DFT results

Task: estimate the r2SCAN meta-GGA result for a TaNi2Ga/zinc oxide (000-1) stack.
Answer: interface energy -0.26 J/m²

Task: estimate the r²SCAN+rVV10 with HSE06 band edges result for cubic lanthanum aluminate (110) on lanthanum zirconate (110).
Answer: valence offset (film less substrate) -0.03 eV and conduction offset (film less substrate) -0.71 eV

Task: estimate the r2SCAN meta-GGA result for Ge-doped NiSi(100)/Si(111) interface (Ge on Si site) (impurity sheet density 0.65×10¹⁴ cm⁻²) (remark: an idealized interface; this method failed its lab check).
Answer: shift of the electron barrier (doped less clean) 0.00 eV

Q: What does r²SCAN+rVV10 give for FeAl3Si2(001)/bismuth indate (110) (remark: this method failed a lab check: work of separation)?
A: The work of separation is 3.17 J/m².

Task: estimate the r2SCAN meta-GGA result for Sb-doped ZrSi(001)/Si(111) interface (Sb on Si site) (impurity sheet density 1.95×10¹⁴ cm⁻²) (remark: the contact is strongly strained; an idealized interface; this method failed its lab check).
Answer: energy relative to the main interface site (in place of Si, in the interior of ZrSi) 1.47 eV

Task: estimate the r²SCAN+rVV10 with HSE06 band edges result for nickel monoaluminide (110) on top of Sn-terminated orthorhombic perovskite-type strontium stannate (010).
Answer: electron barrier 0.32 eV

Q: What does r2SCAN meta-GGA give for crystalline Nb3Zr on amorphous HfSiO4 with 4.5 O/nm² between them (remark: a learned potential made the glass; this method failed its lab check)?
A: The effective work function is 3.917 eV.

Q: What does r²SCAN+rVV10 with HSE06 band edges give for tantalum pentoxide (111) on scandium niobate (010)?
A: The valence offset (film less substrate) is 0.23 eV and the conduction offset (film less substrate) is -0.22 eV.

Task: estimate the r²SCAN+rVV10 result for P42/mnm SnO2(110) on I4/mmm Li2CN2(100).
Answer: work of separation 1.15 J/m², shortest distance across 2.04 Å and interface dipole 1.64 eV

Q: What does r²SCAN with HSE06 band edges give for Zr3In on 6H-SiC(0001) (remark: this method failed its lab check)?
A: The electron barrier is 0.68 eV and the hole barrier is 2.23 eV.

Task: estimate the r²SCAN+rVV10 result for CuPd(110) on top of trigonal boria-type boron oxide (01−11).
Answer: spacing 2.06 Å

Task: estimate the r²SCAN+rVV10 result for copper indium diselenide (110) on copper indium sulfide (110).
Answer: valence offset (film less substrate) 0.20 eV
When the interface of CuInS2 with CuInSe2 is measured, the valence band offset is 0.87 eV (in size, core-level XPS).

Q: What does dielectric-dependent PBE0 give for amorphous Al0.7Y0.3O0.91N0.39 on 4H-SiC (remark: a learned potential made the glass)?
A: The calculated insulator gap is 5.006 eV.

Q: What does r²SCAN+rVV10 with HSE06 band edges give for Cu2SiS3(010) on Sr3GeO(100)?
A: The valence offset (film less substrate) is -1.59 eV and the conduction offset (film less substrate) is 0.26 eV.

Q: What does r²SCAN+rVV10 with HSE06 band edges give for iron diphosphide (101) on barium molybdate (001)?
A: The valence offset (film less substrate) is 3.14 eV and the conduction offset (film less substrate) is -0.77 eV.

Task: estimate the r2SCAN meta-GGA result for a Sc5Si3/AlGaAs2(001) stack.
Answer: interface energy -0.46 J/m²